Simulation summary

Crystal & Symmetry & Case & Functional & Remark & Result \\
\hline
Ru2Ga & P63/mmc & - & MACE-MPA-0 (machine-learned potential) & without LO-TO splitting & highest phonon wavenumber at q = 0 (without LO–TO splitting) 235 cm⁻¹ \\
wurtzite gallium monoarsenide & - & +1.5% biaxial strain in the (0001) plane, other dimensions held & GFN1-xTB (tight binding) & - & E(ε) − E(0) 4.461 meV/atom; average in-plane stress (tensile positive) 1.928 GPa \\
vanadium(IV) sulfide (VS$_2$) & - & 2D slab, +1.6% biaxial strain in its plane & SevenNet-l3i5 (machine-learned potential) & - & E(ε) − E(0) 4.036 meV/atom; mean normal membrane stress (tension positive) 1.324 N/m \\
hexagonal LaAu$_2$ intermetallic & P6/mmm, no. 191 & - & PBEsol & - & mean density of states in a window of roughly ±0.2 eV centred on E$_F$ 0.795 states/eV per atom; average band velocity magnitude at E$_F$ 4.549 10⁵ m/s \\
trigonal In$_3$GaAl$_2$N$_6$ (indium gallium aluminum nitride) & P3m1, no. 156 & -0.75% uniaxial strain along [1-100] & PET-MAD-S 1.6+D3(BJ) (machine-learned potential) & - & volume 12.9 Å³ per atom \\
orthorhombic HfNb$_3$O$_8$ (hafnium niobium oxide) & Immm, no. 71 & - & r2SCAN & - & maximum first-shell bond length around niobium 2.139 Å \\
monoclinic Ta$_3$VO$_{10}$ (tantalum vanadium oxide) & Pm, no. 6 & - & PBEsol & - & ΔE$_f$ -2.72 eV atom⁻¹ \\
rhombohedral SrNi$_3$VO$_8$ (strontium nickel vanadium oxide) & R-3m, no. 166 & - & PBE+U & - & ΔE$_f$ -1.66 eV atom⁻¹ \\